Computed values

[MACE-MPA-0 (machine-learned potential)] Nb₄Cu₃ [P6/mmm]: c44 = 51.26 GPa, isotropic Poisson ratio (VRH) = 0.338, longitudinal acoustic velocity (polycrystalline average) = 5.394 km s⁻¹, shear sound speed (polycrystalline) = 2.669 km s⁻¹, Debye characteristic temperature from elastic data = 358.1 K
[HSE06] WPtRh [P4/nmm], fixed WPtCu cell: calculated band gap = 0.00 eV
[HSE06] Ba3Ca3Bi2SbH3 [R32], at 4 GPa: V/N = 26.3 Å³/atom
[LDA (VWN)] AuF2 [Cmce], -2% uniaxial strain along [001]: density of states within about 0.2 eV of the Fermi energy = 0.489 states/eV per atom
[r2SCAN+D3(BJ)] gamma-InSe, -3% [1-100] uniaxial strain: calculated band gap = 1.01 eV; vs lab value: unstrained InSe (γ, R3m): band gap = 1.25 eV (single crystal, 298 K, PL peak energy, exfoliated multilayer flake about 20 nm thick, photoluminescence)
[PBEsol] CsRb2Au3Br6 [C2/m], on the lattice of CsK2Au3Br6: ε∞ (isotropic average) = 2.552, polarization-averaged long-wavelength refractive index = 1.598
[r2SCAN] Zr₄MgSn [I422]: ρ_calc = 6.193 g cm⁻³, mean nearest-neighbour distance = 2.867 Å, lattice constant a = 6.965 Å, unit-cell parameter c = 5.615 Å, average distance from the Mg site to its 10 nearest neighbors = 2.970 Å
[PET-MAD-S 1.6 (machine-learned potential)] Cd₂Mg₄S₃Se₃ [P3m1]: bulk elastic modulus = 53 GPa
[PBEsol] SnSi₄C [Imm2]: lowest optical phonon frequency at Γ (imaginary shown as negative) = 81.90 1/cm
[r2SCAN+D3(BJ)-ATM] Ca₂CdS₃ [Immm] (remark: without LO-TO splitting): highest-frequency Γ mode without LO–TO splitting = 431 1/cm
[LDA] AgIn2PS2 [I-4m2]: bulk elastic modulus = 71 GPa
[r2SCAN] Pd₃FeAg₂ [P4/mmm]: net magnetic moment μ = 0.65 μB per atom